Computed values

At the LC-ωPBE level, RbLaSeTe in R3m shows a calculated minimum direct band gap of 7.588 eV. According to BLYP, Al₃NP₂ in P6₃mc (remark: doubtful: the gap is so narrow that the bands may be inverted) has a m_e* of 0.17 mₑ. According to SevenNet-0 (machine-learned potential), Ta₂WO₈ in Cm ((001)-plane biaxial strain: +0.75%) has a lowest optical-branch frequency at the BZ center (negative for an imaginary mode) of -91.89 cm-1. At the DFT-r2SCAN level, Ta₂Al₅Co in Cmmm (remark: not the ground state) shows a mean atomic volume of 15.3 Å³/atom.